Computed values

* Ge DB with Ge_2O backbonding near the Al2O3/Ge(001) interface, 0.9 Å into the Ge from interface 1, the upper (001) face of Ge against Al2O3, total charge 0, reaction: Ge• + HF → Ge-F + H: LC-ωPBE (remark: one path at one site in one model; the released atom ends up bonded, not free; the products have a lower arrangement; not checked against measurements) energy of the final state relative to the neutral dangling bond alone and HF in the gas -0.53 eV